RhCu₂ in P-3m1, No. 164, Fe_Rh, 1 of 9 replaced / vdW-DF (remark: doubtful) / degree of spin polarisation around E_F: -6.39 % / total magnetization of the cell: 3.119 Bohr magnetons
Co₃Ni₄Al₇ in Pm, No. 6, Co_Ni× (site 1 of 4), 28-atom simulation cell / MS-B86bl / degree of spin polarisation around E_F: 12.01 % / total magnetization of the cell: 5.637 Bohr magnetons / largest single-site spin moment (m_max): 0.924 Bohr magnetons
ordered VW₀.₅Mo₀.₅Te₄ in Pmm2, No. 25, Se_Te (next to 2 Mo and 1 V), 1 of 16 replaced / r²SCAN+rVV10 (remark: doubtful: the average over energy may be far from the value at the Fermi level itself, and can even change the other way) / degree of spin polarisation around E_F: -23.62 %
MnCo₄Ga₃ in R-3m, No. 166 / GGA-PBEsol (remark: doubtful: the average over energy may be far from the value at the Fermi level itself, and can even change the other way) / degree of spin polarisation around E_F: 32.80 %
Sr₂IrGaO₆ in C2/m, No. 12, Va_Sr×, 30-atom simulation cell / GGA-PBEsol (remark: doubtful) / degree of spin polarisation around E_F: -10.06 %
Rh2PtNi in P4/mmm, Ir substituting for Pt, 1 in 8 / r²SCAN (remark: doubtful: the average over energy may be far from the value at the Fermi level itself, and can even change the other way) / degree of spin polarisation around E_F: -32.64 %
PVS₄ in P-1, No. 2, Va_V×, 36-atom simulation cell / rVV10 (remark: doubtful: the cells may be in different spin or electronic states, so their differences needn't come from the stated change) / degree of spin polarisation around E_F: -5.31 % / total magnetization of the cell: 0.683 Bohr magnetons / largest single-site spin moment (m_max): 0.430 Bohr magnetons
La₃CeCu₂O₈ in Amm2, No. 38 / r²SCAN / degree of spin polarisation around E_F: 37.82 % / largest single-site spin moment (m_max): 0.182 Bohr magnetons
MnNiSn(1 1 0) in F-43m, No. 216, 6.1 Å slab / LDA (remark: doubtful) / degree of spin polarisation around E_F: -18.82 %
CoGe(1 0 0) in Pnma, No. 62, 13.4 Å slab / r²SCAN / degree of spin polarisation around E_F: -35.08 % / largest single-site spin moment (m_max): 1.671 Bohr magnetons
Sr₅Ir₃O₁₂ in P-62m, No. 189, Ru_Ir, 1 of 6 replaced / r²SCAN+D3(BJ) / degree of spin polarisation around E_F: -7.71 % / total magnetization of the cell: 0.430 Bohr magnetons / largest single-site spin moment (m_max): 1.198 Bohr magnetons
NiCu₃Al(11-20) in R3m, No. 160, 9.1 Å slab / MS1 (remark: doubtful) / degree of spin polarisation around E_F: -22.95 %
MgVGaO₄ in Imma, No. 74, Mn_V, 1 of 4 replaced / r²SCAN / degree of spin polarisation around E_F: 99.99 % / total magnetization of the cell: 10 Bohr magnetons / largest single-site spin moment (m_max): 3.643 Bohr magnetons
IrCo₂Pt(11-20) in R-3m, No. 166, 4.0 Å slab / r²SCAN (remark: doubtful) / degree of spin polarisation around E_F: -54.21 %
CrAg8 in I4/mmm, neutral Ag vacancy (next to 10 Ag and 2 Cr), 27-atom cell / LDA (remark: doubtful) / degree of spin polarisation around E_F: -0.93 %
TaMn₄Zn in F-43m, No. 216, Zn_Ta×, 24-atom simulation cell / r²SCAN / degree of spin polarisation around E_F: 25.05 %
Co₃PtNi₂, (001) surface slab, ≈10-Å-thick layer / GGA-PBEsol (remark: doubtful) / degree of spin polarisation around E_F: -78.73 %
CoPt₈(1 0 0) in I4/mmm, No. 139, 4.1 Å slab / GGA-PBEsol (remark: doubtful) / degree of spin polarisation around E_F: -44.82 %
EuLaI₄ in C2/c, No. 15, Sr_Eu, 1 of 4 replaced / GGA-PBEsol / degree of spin polarisation around E_F: 11.87 % / total magnetization of the cell: 21.19 Bohr magnetons / largest single-site spin moment (m_max): 6.956 Bohr magnetons
Ti₅Fe₄Rh(1 1 0) in P4/mmm, No. 123, 8.3 Å slab / GGA-PBEsol (remark: doubtful) / degree of spin polarisation around E_F: -5.40 %
YMnAu₄(1 1 0) in P4/mmm, No. 123, 7.5 Å slab / HSE (remark: doubtful) / degree of spin polarisation around E_F: -27.34 %
PtAu₂ in I4/mmm, No. 139, Fe_Pt, 1 of 9 replaced / optB88-vdW / degree of spin polarisation around E_F: -21.02 % / largest single-site spin moment (m_max): 3.187 Bohr magnetons
NaCrF₆ in Fm-3m, No. 225, Sr_Na, 1 of 4 replaced / GGA-PBEsol / degree of spin polarisation around E_F: 99.72 % / total magnetization of the cell: 5 Bohr magnetons / largest single-site spin moment (m_max): 1.118 Bohr magnetons
HfRhCoIn in I-4m2, No. 119, Fe_Rh, 1 of 8 replaced / r²SCAN (remark: doubtful: the cells may be in different spin or electronic states, so their differences needn't come from the stated change) / degree of spin polarisation around E_F: -5.59 % / total magnetization of the cell: 1.022 Bohr magnetons / largest single-site spin moment (m_max): 1.598 Bohr magnetons
Hf₂MnIr(1 1 0) in P4/mmm, No. 123, 9.0 Å slab / GGA-PBEsol / degree of spin polarisation around E_F: -49.08 % / largest single-site spin moment (m_max): 2.469 Bohr magnetons
Mg₂MnAu₉ in P4/mmm, No. 123 / r²SCAN+rVV10 / degree of spin polarisation around E_F: -11.71 % / largest single-site spin moment (m_max): 4.478 Bohr magnetons
Sr₃OsO₆ in P-1, No. 2, Va_Sr× (5-fold site), 30-atom simulation cell / GGA-PBEsol / degree of spin polarisation around E_F: 51.42 % / total magnetization of the cell: 3.985 Bohr magnetons / largest single-site spin moment (m_max): 0.713 Bohr magnetons
D022 VAl3 in I4/mmm, Mn substituting for Al (site 1 of 2), 6.67% Mn / HSE / degree of spin polarisation around E_F: -68.59 % / total magnetization of the cell: 6.152 Bohr magnetons / largest single-site spin moment (m_max): 4.052 Bohr magnetons
Mn2Hg5 in P4/mbm, (100) surface, 4.9 Å film / LDA (remark: doubtful) / degree of spin polarisation around E_F: -52.08 %
NdP₅ in P2₁/m, No. 11 / N12 / degree of spin polarisation around E_F: 76.21 % / largest single-site spin moment (m_max): 3.083 Bohr magnetons
Hf₆CuTe₂, (10-10) surface slab, thickness t ≈ 13 Å (ordered-cell indices), Ti substitution at the outermost Hf sites / r²SCAN / degree of spin polarisation around E_F: 25.35 % / largest single-site spin moment (m_max): 1.340 Bohr magnetons
MgSc₃S in Pm-3m, No. 221, Fe_Mg, 1 of 8 replaced / SOGGA / degree of spin polarisation around E_F: -3.36 % / total magnetization of the cell: 1.322 Bohr magnetons / largest single-site spin moment (m_max): 2.174 Bohr magnetons